DFT results

Crystal & Space group & System & Functional & Remark & Result \\
\hline
tetragonal MoPd$_6$In & P4/mmm, tetragonal & - & DFT-PBEsol & - & average DOS within approximately ±0.4 eV of the Fermi level 0.682 states/eV per atom; spin polarization near the Fermi level 12.37 %; maximum local spin moment 0.410 μ_B \\
orthorhombic BaCaCoNaN & Imma, orthorhombic & - & DFT-r2SCAN & - & E$_{form}$ -0.11 eV per atom \\
triclinic VGa$_2$Al$_8$ (001) surface & P$\bar{1}$, triclinic & d$_{slab}$ = 20.8 Å & DFT (LDA) & doubtful: it includes the strain energy of another functional's geometry & surface formation energy 1.12 J/m² \\
La2Ni3Zn5 & P-4m2 & - & DFT-r2SCAN & - & a-axis length 4.008 Å; unit cell dimension c 10.96 Å \\